DFT results

When a (10-3)-oriented ordered NiGe0.75Si0.25 surface (space group P2_1/m) (nonmagnetic calculation) is calculated with r2SCAN+rVV10, the work function is 4.74 eV.
When Pd4Te (space group P-42_1c) is calculated with r2SCAN, the net magnetization is 0.00 μ_B/atom.
We ran r2SCAN+rVV10 on Bi3S4 (space group R-3m) and found that its volume is 26.2 Å^3/atom.
We ran r2SCAN+rVV10 on the (150) surface of CaPb2S3 (space group Immm) and found that its specific surface energy is 0.50 J m-2.